DFT results

| crystal | space group | system | method | remark | result |
|---|---|---|---|---|---|
| WTa(100) surface | Cmmm, #65 | d_slab = 6.5 Å | DFT-PBEsol | - | density of states within about 0.2 eV of the Fermi energy 1.573 states/eV per atom |
| NiFe2(110) surface | Cmme, #67 | d_slab = 3.5 Å | DFT-PBEsol | - | density of states within about 0.2 eV of the Fermi energy 1.035 states/eV per atom; spin polarization near E_F -65.35 %; largest single-site spin moment (m_max) 2.689 μ_B |
| Ta | - | (001) film, about 13 Å thick | DFT-PBEsol | - | density of states within about 0.2 eV of the Fermi energy 0.962 states/eV per atom |
| Cu3Si | - | (100)-oriented film, ~7 Å thick, outermost Cu replaced by Ag | DFT-PBEsol | - | density of states within about 0.2 eV of the Fermi energy 0.360 states/eV per atom |
| BiMn(10-10) surface | P63/mmc, #194 | d_slab = 3.7 Å | DFT-PBE | - | density of states within about 0.2 eV of the Fermi energy 0.492 states/eV per atom; spin polarization near E_F -45.66 %; largest single-site spin moment (m_max) 3.618 μ_B |
| Mo2HfSi6(001) surface | C222, #21 | d_slab = 13.0 Å | DFT-PBEsol | - | density of states within about 0.2 eV of the Fermi energy 0.400 states/eV per atom |
| ZnPd | - | (101)-oriented film, ~9 Å thick, outermost Zn replaced by Au | DFT-PBE | - | density of states within about 0.2 eV of the Fermi energy 0.307 states/eV per atom |
| Cu4Pt | - | (001)-oriented film, thickness ≈ 13 Å, indexed as {110} in the underlying cubic cell, Au substituted for the outermost Cu | WC | - | density of states within about 0.2 eV of the Fermi energy 0.406 states/eV per atom |
| Al4CuRu(100) surface | I422, #97 | d_slab = 5.9 Å | DFT-PBEsol | - | density of states within about 0.2 eV of the Fermi energy 0.712 states/eV per atom |
| Ga4Ni3(001) surface | C2/m, #12 | d_slab = 9.1 Å | r2SCAN+rVV10 | doubtful | density of states within about 0.2 eV of the Fermi energy 0.501 states/eV per atom |
| TiVSi4 | F222 | (110) surface, 4.0 Å film | DFT-PBEsol | - | density of states within about 0.2 eV of the Fermi energy 0.675 states/eV per atom |
| CuAu2(0001) surface | P-3m1, #164 | d_slab = 6.6 Å | LDA (VWN) | doubtful: the k-mesh, or the interpolation on it, may be too coarse | density of states within about 0.2 eV of the Fermi energy 0.311 states/eV per atom |
| Nb2CN | P-6m2 | - | DFT-PBEsol | - | density of states within about 0.2 eV of the Fermi energy 0.501 states/eV per atom; ⟨v_F⟩ 3.667 10⁵ m/s |
| C40 NbSi2(0001) surface | - | d_slab = 4.4 Å | DFT (LDA) | - | density of states within about 0.2 eV of the Fermi energy 0.555 states/eV per atom |
| TaS2 | R-3m, #166 | - | vdW-DF-cx | - | density of states within about 0.2 eV of the Fermi energy 0.490 states/eV per atom |
| SrSnP | P4/nmm | - | DFT (LDA) | - | density of states within about 0.2 eV of the Fermi energy 0.265 states/eV per atom |
| hcp Pd(0001) surface | P63/mmc, #194 | d_slab = 6.8 Å | optB86b-vdW | - | density of states within about 0.2 eV of the Fermi energy 2.331 states/eV per atom |
| NiCo2Ti3Si3(110) surface | Amm2, #38 | d_slab = 5.2 Å | DFT-r2SCAN | - | density of states within about 0.2 eV of the Fermi energy 0.877 states/eV per atom |
| cubic ScN(001) surface | - | d_slab = 17.9 Å | DFT-PBEsol | - | density of states within about 0.2 eV of the Fermi energy 0.022 states/eV per atom |
| Fe3C | - | (100)-oriented film, ~8 Å thick, outermost Fe replaced by Co | DFT-PBE | - | density of states within about 0.2 eV of the Fermi energy 0.896 states/eV per atom; spin polarization near E_F -37.86 %; largest single-site spin moment (m_max) 2.631 μ_B |
| TaSe2 | P63/mmc | - | optB88-vdW | - | density of states within about 0.2 eV of the Fermi energy 0.825 states/eV per atom |
| PtRuRe2Si2(100) surface | Pmn21, #31 | d_slab = 7.9 Å | DFT-PBEsol | - | density of states within about 0.2 eV of the Fermi energy 0.712 states/eV per atom |
| MnP-type PdGe(001) surface | - | d_slab = 6.2 Å | r2SCAN+D3(BJ)-ATM | - | density of states within about 0.2 eV of the Fermi energy 0.487 states/eV per atom |
| TaBaS3 | - | (10-10)-oriented film, ~12 Å thick, outermost S replaced by Te | LDA+SOC | doubtful | density of states within about 0.2 eV of the Fermi energy 0.344 states/eV per atom |
| D023 Al3Zr(100) surface | - | d_slab = 6.0 Å | DFT-PBEsol | - | density of states within about 0.2 eV of the Fermi energy 0.686 states/eV per atom |
| NbCrSe4 | P2/m, #10 | two-dimensional (2D) nanosheet, layer number N = 1 | DFT-PBE | - | density of states within about 0.2 eV of the Fermi energy 0.343 states/eV per atom; spin polarization near E_F 7.00 %; largest single-site spin moment (m_max) 2.947 μ_B |
| bcc V(311) surface | - | d_slab = 4.1 Å | DFT-PBEsol | - | density of states within about 0.2 eV of the Fermi energy 1.469 states/eV per atom |
| WC-type MoP(11-20) surface | - | d_slab = 6.4 Å | DFT-PBE | - | density of states within about 0.2 eV of the Fermi energy 0.758 states/eV per atom |
| Cu4Au(10-11) surface | R-3m, #166 | d_slab = 6.9 Å | DFT (LDA) | - | density of states within about 0.2 eV of the Fermi energy 0.319 states/eV per atom |
| Ag | - | (001)-oriented film, ca. 10 Å thick | WC | - | density of states within about 0.2 eV of the Fermi energy 0.259 states/eV per atom |
| SnIn | - | (010)-oriented film, thickness ≈ 10 Å, indexed as {110} in the underlying cubic cell, Al substituted for the outermost In | DFT-PBEsol | doubtful | density of states within about 0.2 eV of the Fermi energy 0.457 states/eV per atom |
| AlCaAs | P3m1, #156 | - | DFT (LDA) | - | density of states within about 0.2 eV of the Fermi energy 0.106 states/eV per atom |